First-principles data

orthorhombic La₄InN in Cmcm was studied in DFT (r2SCAN), where its C_abs/V of a small sphere in water (400–700 nm) equals 22 μm²/μm³ and its C_abs/V of a small sphere in water (700–1350 nm) equals 5.4 μm²/μm³. Within DFT (r2SCAN), tetragonal Cu₅Au₄ in I4/mmm is found to have a C_abs/V of a small sphere in water (400–700 nm) of 29 μm²/μm³ and a C_abs/V of a small sphere in water (700–1350 nm) of 1.6 μm²/μm³. orthorhombic Ir₅Al₆ in Immm was studied in DFT (r2SCAN), where its C_abs/V of a small sphere in water (400–700 nm) equals 17 μm²/μm³ and its C_abs/V of a small sphere in water (700–1350 nm) equals 7.0 μm²/μm³. Within DFT (r2SCAN), Ti2Pd9Bi in P4/mmm is found to have a C_abs/V of a small sphere in water (400–700 nm) of 9.1 μm²/μm³ and a C_abs/V of a small sphere in water (700–1350 nm) of 2.9 μm²/μm³. Within DFT (r2SCAN), LaRuIr2Al4 in R-3m is found to have a C_abs/V of a small sphere in water (400–700 nm) of 18 μm²/μm³ and a C_abs/V of a small sphere in water (700–1350 nm) of 5.8 μm²/μm³. Within DFT (r2SCAN), tetragonal Cu₂MgGaS₄ in I-42m is found to have a C_abs/V of a small sphere in water (400–700 nm) of 2.4 μm²/μm³ and a C_abs/V of a small sphere in water (700–1350 nm) of 16 μm²/μm³. Within DFT (r2SCAN), tetragonal CaSc₄Cu₅ in P4/mmm is found to have a C_abs/V of a small sphere in water (400–700 nm) of 29 μm²/μm³ and a C_abs/V of a small sphere in water (700–1350 nm) of 8.4 μm²/μm³. tetragonal UNi₂P₂ in I4/mmm was studied in DFT (r2SCAN), where its C_abs/V of a small sphere in water (400–700 nm) equals 17 μm²/μm³ and its C_abs/V of a small sphere in water (700–1350 nm) equals 4.6 μm²/μm³. Within DFT (r2SCAN), cubic VRuRhAl in F-43m is found to have a C_abs/V of a small sphere in water (400–700 nm) of 8.0 μm²/μm³ and a C_abs/V of a small sphere in water (700–1350 nm) of 2.6 μm²/μm³. orthorhombic Y₃Pt₄In₄ in Immm was studied in DFT (r2SCAN), where its C_abs/V of a small sphere in water (400–700 nm) equals 19 μm²/μm³ and its C_abs/V of a small sphere in water (700–1350 nm) equals 5.4 μm²/μm³. MgZrZnAl in Pmmm was studied in DFT (r2SCAN), where its C_abs/V of a small sphere in water (400–700 nm) equals 15 μm²/μm³ and its C_abs/V of a small sphere in water (700–1350 nm) equals 6.9 μm²/μm³. Within DFT (r2SCAN), Y2NiGe6 in Cmmm is found to have a C_abs/V of a small sphere in water (400–700 nm) of 14 μm²/μm³ and a C_abs/V of a small sphere in water (700–1350 nm) of 4.7 μm²/μm³. SrAu2As4 in Fddd was studied in r2SCAN+rVV10, where its C_abs/V of a small sphere in water (400–700 nm) equals 6.7 μm²/μm³ and its C_abs/V of a small sphere in water (700–1350 nm) equals 1.0 μm²/μm³. tetragonal TaVRhIr in I-4m2 was studied in DFT (r2SCAN), where its C_abs/V of a small sphere in water (400–700 nm) equals 9.0 μm²/μm³ and its C_abs/V of a small sphere in water (700–1350 nm) equals 4.3 μm²/μm³. Within DFT (r2SCAN), orthorhombic BaAgZn₂ in Pmmn is found to have a C_abs/V of a small sphere in water (400–700 nm) of 30 μm²/μm³ and a C_abs/V of a small sphere in water (700–1350 nm) of 4.5 μm²/μm³. Within DFT (r2SCAN), hexagonal Sc₆GaAs₂ in P-62m is found to have a C_abs/V of a small sphere in water (400–700 nm) of 17 μm²/μm³ and a C_abs/V of a small sphere in water (700–1350 nm) of 5.0 μm²/μm³. orthorhombic CaPtAl₂ in Cmcm was studied in DFT (r2SCAN), where its C_abs/V of a small sphere in water (400–700 nm) equals 22 μm²/μm³ and its C_abs/V of a small sphere in water (700–1350 nm) equals 6.8 μm²/μm³. Within DFT (r2SCAN), tetragonal SrMg₂PtSn in I4mm is found to have a C_abs/V of a small sphere in water (400–700 nm) of 21 μm²/μm³ and a C_abs/V of a small sphere in water (700–1350 nm) of 6.3 μm²/μm³. Within DFT (r2SCAN), hexagonal CuZn₃ in P6₃/mmc is found to have a C_abs/V of a small sphere in water (400–700 nm) of 12 μm²/μm³ and a C_abs/V of a small sphere in water (700–1350 nm) of 3.1 μm²/μm³. La2Rh3AgGe4 in P-4m2 was studied in DFT (r2SCAN), where its C_abs/V of a small sphere in water (400–700 nm) equals 23 μm²/μm³ and its C_abs/V of a small sphere in water (700–1350 nm) equals 6.5 μm²/μm³. Within DFT (r2SCAN), hexagonal Pd₂Sn in P6₃/mmc is found to have a C_abs/V of a small sphere in water (400–700 nm) of 24 μm²/μm³ and a C_abs/V of a small sphere in water (700–1350 nm) of 5.6 μm²/μm³. Within DFT (r2SCAN), orthorhombic Y₂NiPd in Pmn2₁ is found to have a C_abs/V of a small sphere in water (400–700 nm) of 19 μm²/μm³ and a C_abs/V of a small sphere in water (700–1350 nm) of 5.7 μm²/μm³. tetragonal BaAg₄Zn₂ in I4/mmm was studied in DFT (r2SCAN), where its C_abs/V of a small sphere in water (400–700 nm) equals 20 μm²/μm³ and its C_abs/V of a small sphere in water (700–1350 nm) equals 4.9 μm²/μm³. monoclinic Zr₄Ni₂Al₅ in P2/m was studied in DFT (r2SCAN), where its C_abs/V of a small sphere in water (400–700 nm) equals 13 μm²/μm³ and its C_abs/V of a small sphere in water (700–1350 nm) equals 4.9 μm²/μm³.